AgCd2GaSe4 in Cm, (010) surface, 10.4 Å film
functional: r2SCAN meta-GGA
electron affinity: 4.3 eV

Ba₅P₄ in No. 64, (001)-oriented surface, 8.3 Å thick
functional: HSE12s
electron affinity: 1.2 eV

Ag₂CdGeSe₃Te in No. 8, (010)-oriented surface, 12.6 Å thick
functional: GAM
electron affinity: 4.6 eV

RbK2OsO4 in I-4m2, (100) surface, 12.7 Å film
functional: r²SCAN+rVV10
electron affinity: 3.5 eV

GaBN₂ in No. 156, (11-20)-oriented surface, 5.7 Å thick
functional: AM05
electron affinity: 3.0 eV

Sr₂SnI₆ in No. 12, sheet, 2-layer slab
functional: r²SCAN+D3(BJ)
electron affinity: 3.5 eV

Rb₂CaCl₂I₂ in No. 139, (100)-oriented surface, 13.3 Å thick
functional: HSEsol
electron affinity: 1.5 eV

Mg2CdZnTe4 in R3m, (11-20) surface, 9.0 Å film
functional: HSE06 hybrid DFT
electron affinity: 3.2 eV

Sc₂Te₃ in No. 15, (010)-oriented surface, 12.2 Å thick
functional: r2SCAN meta-GGA
electron affinity: 4.3 eV

K₂CuO₂, (110) film, thickness ≈ 11 Å, indices referred to the ordered cell, Co substituted for the outermost Cu
functional: HSE06 hybrid DFT
remark: doubtful
electron affinity: 3.0 eV

CdI2-type CaI₂, sheet, 2-layer slab
functional: r²SCAN+D3(BJ)
electron affinity: 2.7 eV

CoPtF₆ in No. 148, (10-10)-oriented surface, 5.8 Å thick
functional: r2SCAN meta-GGA
electron affinity: 8.0 eV